When CsNb3Te6 (P-1) (wavelength: 555, thickness: 200) is calculated with r2SCAN meta-GGA, the reflectivity R(λ = 555 nm) is 34 %, the quasi-static Q_LSPR (−ε_1/ε_2) at 555 nm is 0.00, the CIE L* is 65, the color coordinate a* is 3, the b* color value (+ yellow, − blue) is 5 and the C* value in CIELAB colour space is 6.